compound	symmetry	case	theory	result
monoclinic FeCo$_3$Pt$_2$	P2/m, no. 10	-	EAM (force field)	lowest optical phonon frequency at Γ (imaginary shown as negative) 56.76 1/cm
monoclinic GaAlS$_2$Se	Cm, no. 8	+1% equibiaxial strain in (100), other strain components zero	r2SCAN	nearest-neighbor distance averaged over all atoms 2.267 Å; shortest bond length from Ga to its first coordination sphere 2.211 Å; longest Ga–X distance (X = first-shell neighbor) 2.436 Å